Calculated properties

crystal  symmetry  case  theory  remark  formation energy [eV]
ordered Ge0.875Si0.125  Amm2  neutral Ge_Si, germanium-rich, 32 atoms/cell  PBEsol  -  0.03
Se6Sn2Ti  R-3  neutral Ti_Sn, 36-atom simulation cell, with respect to the elemental phases  PET-OMat-S (machine-learned potential)  doubtful: it includes the strain energy of another functional's geometry  -2.43